| Compound | Case | Method | Remark | Result |
|---|---|---|---|---|
| gaseous MnI(CO)3 | name: tricarbonyliodomanganese | CCSD(T)//ωB97X-D3(BJ) | not checked against measurements; a ground state's spin is unsure | vertical ionisation energy (VIE) 9.08 eV |
| gaseous Sn(NMe2)2 | name: bis(dimethylamido)tin | CCSD(T)//ωB97X-D3(BJ) | not checked against measurements | vertical ionisation energy (VIE) 7.50 eV; adiabatic ionization energy 7.18 eV; VEA 0.09 eV; adiabatic electron affinity (AEA) 0.45 eV; VDE of the anion 0.73 eV |